First-principles data

Calculations on EuClF (P4/nmm) (at 300 K) with r2SCAN yield a force from third-order IFCs as % of that from second-order IFCs at classical thermal displacements of 20, a percentage of the inverse lifetime of heat-carrying phonons due to four-phonon collisions of 8 and a percentage of lattice thermal conductivity from wave-like tunnelling of 3.
Calculations on gamma-PdCl$_2$ (P2$_1$/c, #14) (for T = 600 K) with r2SCAN+rVV10 yield a force from third-order IFCs as % of that from second-order IFCs at classical thermal displacements of 25, a percentage of the inverse lifetime of heat-carrying phonons due to four-phonon collisions of 25 and a percentage of lattice thermal conductivity from wave-like tunnelling of 4.
Calculations on CuPt-ordered InAs$_{0.5}$P$_{0.5}$ (for T = 300 K) with r2SCAN+rVV10 yield a force from third-order IFCs as % of that from second-order IFCs at classical thermal displacements of 18, a percentage of the inverse lifetime of heat-carrying phonons due to four-phonon collisions of 32 and a percentage of lattice thermal conductivity from wave-like tunnelling of 0.00.
With r2SCAN, we obtain for FePSe (P2$_1$/c, #14) (for T = 300 K) a force from third-order IFCs as % of that from second-order IFCs at classical thermal displacements of 11, a percentage of the inverse lifetime of heat-carrying phonons due to four-phonon collisions of 3 and a percentage of lattice thermal conductivity from wave-like tunnelling of 0.00.
Calculations on La$_3$BO$_3$N$_2$ (Pnma, #62) (for T = 600 K) with r2SCAN yield a force from third-order IFCs as % of that from second-order IFCs at classical thermal displacements of 19, a percentage of the inverse lifetime of heat-carrying phonons due to four-phonon collisions of 15 and a percentage of lattice thermal conductivity from wave-like tunnelling of 34.
With r2SCAN, we obtain for Ti3SnO8 (P2) (at 300 K) a force from third-order IFCs as % of that from second-order IFCs at classical thermal displacements of 14, a percentage of the inverse lifetime of heat-carrying phonons due to four-phonon collisions of 5 and a percentage of lattice thermal conductivity from wave-like tunnelling of 8.
Calculations on ordered Ba$_{0.5}$Sr$_{1.5}$Ge (Pmc2$_1$, #26) (for T = 300 K) with r2SCAN yield a force from third-order IFCs as % of that from second-order IFCs at classical thermal displacements of 19, a percentage of the inverse lifetime of heat-carrying phonons due to four-phonon collisions of 12 and a percentage of lattice thermal conductivity from wave-like tunnelling of 22.
With r2SCAN+rVV10, we obtain for AgIn$_3$As$_2$S$_2$ (P$\bar{4}$m2, #115) (for T = 300 K) a force from third-order IFCs as % of that from second-order IFCs at classical thermal displacements of 21, a percentage of the inverse lifetime of heat-carrying phonons due to four-phonon collisions of 35 and a percentage of lattice thermal conductivity from wave-like tunnelling of 5.